DFT results

1. BaSiO3 (001) on KTbS2 (10-14): r2SCAN+rVV10 work of separation 0.608 J/m², shortest distance across 2.20 Å, interface dipole -1.18 eV
2. Zr3O (0001) on MoP (0001): r2SCAN+rVV10 work of separation 5.94 J/m², shortest distance across 2.64 Å, contact potential -1.37 eV
3. TiN (100) on HfN (100): r2SCAN+rVV10 work of separation 1.35 J/m², shortest distance across 2.34 Å, contact potential 0.658 eV
4. Pmmn TaNi3(010) on P6/mmm LaZn5(11-21), fit 3: r2SCAN+rVV10 work of separation 3.76 J/m², shortest distance across 2.34 Å, contact potential 0.873 eV
5. P63/mmc Mg(0001) on R-3m KPrO2(0001): r2SCAN+rVV10 (remark: this method failed a lab check: work of separation) work of separation 0.205 J/m²
6. ZrS2 (0001) on OsAl2 (001): r2SCAN+rVV10 work of separation 1.58 J/m², shortest distance across 2.33 Å, interface dipole 2.12 eV
7. SrSb2O6 (11-20) on FeSe2 (010): r2SCAN+rVV10 work of separation 0.919 J/m², shortest distance across 1.93 Å, interface dipole -0.163 eV
8. Bi2OS2 (001) on La3TaO7 (100): r2SCAN+rVV10 work of separation 0.443 J/m², shortest distance across 3.31 Å, interface dipole 1.35 eV
9. cubic TaN (100) on RuAl (110): r2SCAN+rVV10 work of separation 3.94 J/m², shortest distance across 2.18 Å, contact potential -1.77 eV
10. P63/mmc NbSe2(0001) on Fm-3m Cu(111): r2SCAN+rVV10 work of separation 1.51 J/m², shortest distance across 2.36 Å, contact potential 0.831 eV
11. I41/amd BaCu2O2(001) on C2/m Al2O3(100): r2SCAN+rVV10 work of separation 0.918 J/m², shortest distance across 1.92 Å, interface dipole -1.35 eV
12. Nb3B4 (011) on Dy (0001): r2SCAN+rVV10 work of separation 4.53 J/m², shortest distance across 2.53 Å, contact potential 2.13 eV